bare Pd(111) surface, reaction H2O → OH* + H* (dissociative adsorption), cell cross-section 1.05 nm² parallel to the surface; transition-state theory on RPBE//r²SCAN+rVV10 (remark: r2SCAN+rVV10 missed its lab check on barriers; its electronic state is in doubt); log10 of the rate of crossing the barrier in s⁻¹ (from the gas at 1 Torr, per free site, 100 °C) -11.9; log10 of the rate of crossing the barrier in s⁻¹ (from the gas at 1 Torr, per free site, 200 °C) -8.8; log10 of the rate of crossing the barrier in s⁻¹ (from the gas at 1 Torr, per free site, 300 °C) -6.8; log10 of the rate of crossing the barrier in s⁻¹ (from the gas at 1 Torr, per free site, 400 °C) -5.3
Si nitride Si-N bond cleavage by H2F3⁻ (Si(NH2)2(OH)-N(SiH3)2 cluster, aqueous phase), 3 extra explicit H2O, [etchant] = 1 M, associative pathway; ωB97M-V/C-PCM//B3LYP-D4 (remark: this method missed its lab check; the vibrations don't confirm a saddle); Gibbs energy of the third transition state relative to the separated reactants (Si-F forms, 25 °C) -6.6 kJ/mol
the gas-phase dissociative electron attachment e⁻ + S(NEtMe)2 → S(NEtMe) + NEtMe⁻; ωB97M-V//ωB97X-D3(BJ) (remark: not checked against measurements); thermochemical threshold energy at 0 K 1.46 eV
Zr_1 on Au(100); transition-state theory on PBEsol with r²SCAN+rVV10's prefactor (remark: the same calculation in r2SCAN+rVV10 missed its lab check on barriers; the adatom is metastable, as it's lower once it enters or rearranges the surface; the prefactor is assumed, and may be tenfold off; only a scale, as the barrier is under 3 kT); rate per path of exchange with a surface atom (100 °C) 2.8e+11 s⁻¹; rate per path of exchange with a surface atom (250 °C) 6.1e+11 s⁻¹; rate per path of exchange with a surface atom (400 °C) 9.4e+11 s⁻¹
the gas-phase dissociative electron attachment e⁻ + V(O)Et3 → VEt3⁻ (rearranged) + O; B2GP-PLYP-D3(BJ)//ωB97X-D3(BJ) (remark: not checked against measurements); thermochemical threshold energy at 0 K 6.52 eV
amorphous Al2O3 MIM capacitor with W(110) electrodes, model's 7 W atoms bonded to eight W, one Al and one O in the electrode in a stack; PBEsol on r²SCAN geometries (remark: atoms' shifts narrowly missed their lab check; one small model of the interface; the stack has a lower, rebuilt form); mean initial-state W 4f binding-energy shift (relative to the mean line inside the electrode) 0.06 eV; lowest initial-state W 4f binding-energy shift (relative to the mean line inside the electrode) -0.06 eV; highest initial-state W 4f binding-energy shift (relative to the mean line inside the electrode) 0.17 eV
third TS in the aqueous-phase acid hydrolysis of the Si-N bond of SiF3-NHSiH3 (a cluster model of silicon nitride) with H3O⁺, 2 further explicit waters, etchant at 1 mol/L, associative path; at this point: Si-O forms; B3LYP-D4/C-PCM; Si-N distance (bond to the leaving group) 1.887 Å; magnitude of the imaginary frequency 61 cm-1; Si-O distance (forming bond) 3.041 Å; angle between the forming bond and the bond to the leaving group 65 degrees
hydroxylated rutile SnO2(110) slab, 4.7 terminal OH and 4.7 μ-OH per nm², Al atom (in C2H6Al; bonded to 2 C, and to 2 O of the surface) of the adsorbed product of the step O-H* + AlMe3 → O-AlMe2* + CH4, coverage = 0.78/nm2; r²SCAN ΔSCF on r²SCAN+rVV10 geometries (remark: not checked against measurements; the product may have lower forms); core-level Al 2p3/2 binding-energy shift (relative to Al bonded to 3 C in gaseous AlMe3) -1.12 eV; initial-state part of the Al 2p3/2 shift (relative to Al bonded to 3 C in gaseous AlMe3) 0.10 eV; final-state (screening) part of the Al 2p3/2 shift (relative to Al bonded to 3 C in gaseous AlMe3) -1.22 eV
(0001)-oriented α-Al2O3 with a hydroxylated surface (15.3 bridging OH sites/nm²), band of the bend of CH bonded to two C and Ru (mixed with the C-C stretch of CH bonded to two C and Ru; the 3rd highest in wavenumber of 5 such; 2 modes per cell) at the reacting site after the step O-H* + RuCp2 → O-Ru(C5H5)* + CpH, cell covering 1.4 square nanometres; DFT-PBEsol (remark: not checked against measurements; the product may have lower forms); infrared intensity (per cell, field normal to the surface) 0.2 km/mol
pristine Ni(111), ordered monolayer of the thiol C11H22S (R-SH → RS* + ½ H2, R = undec-10-enyl), 3.85 molecules/nm², 1 per cell; rev-vdW-DF2; number of gauche bonds in the tails 0 per cell; mean number of bonds to the surface 2 per molecule; mean bond length from the molecule's S to the surface's Ni 2.18 Å
RuH2(PF3)4 adsorbed on Ru(0001) precovered with 7.5 O per nm², 1.59 nm² cell; r²SCAN+rVV10//rev-vdW-DF2 (remark: the same calculation in rev-vdW-DF2 missed its lab check on clean surfaces; an adsorbed state may be short-lived; it may split as it lands); adsorption energy (negative if bound) -1.78 eV
In3AlAs4 (P-43m), Rh on In's site, an ordered alloy; r²SCAN+rVV10 (remark: this charge state isn't settled); distance from the Rh atom to its nearest neighbour, As (charge 0) 2.42 Å; displacement of the Rh atom from the lattice site (charge 0) 0.01 Å; distance from the Rh atom to its nearest neighbour, As (charge -1) 2.44 Å; displacement of the Rh atom from the lattice site (charge -1) 0.00 Å